First-principles data

Task: estimate the PBEsol result for In6N2AsPSb2 (space group Cm).
Answer: formation energy 0.2 eV/atom

Q: What does r²SCAN give for neutral antisite germanium on the copper sublattice in calcium cobalt copper germanide (CaCoCuGe2) (space group I-4m2) (periodic cell with 25 atoms) (remark: doubtful)?
A: The net spin moment of the cell is 6.852 μB.

Task: estimate the r²SCAN result for the zircon VDyO4 (110) surface (slab thickness = 5.0 Å).
Answer: surface energy 0.8 J/m2

Q: What does HSE06 give for a neutral zinc vacancy (4-fold site) in Sr2Pd4Zn3Al intermetallic (space group P-4m2) (30-atom cell, μ_i = μ_i(pure element)) (remark: doubtful: it includes the strain energy of another functional's geometry)?
A: The formation energy is 1.1 eV.

Q: What does HISS+SOC give for the ordered InAs0.8Sb0.2 (100) surface (space group Imm2) (slab thickness = 4.4 Å)?
A: The ionization potential is 5.6 eV.

Q: What does PBEsol give for a (100) surface slab of barium palladium antimonide (BaPd2Sb2) (roughly 7 Å in thickness, outermost Pd sites occupied by Pt)?
A: The work function is 3.8 eV.

Task: estimate the MN15-L result for TaSi2 (space group P3212).
Answer: density of states within about 0.4 eV of the Fermi level 0.277 states/eV per atom

Task: estimate the r²SCAN result for a neutral Mg vacancy (next to 3 Hf, 3 Mg and 8 Pt) in Mg2HfPt3 (space group P-3m1) (36-atom cell).
Answer: mean outward shift of the defect site's first shell of neighbours -0.025 Å and largest shift of a host atom 0.395 Å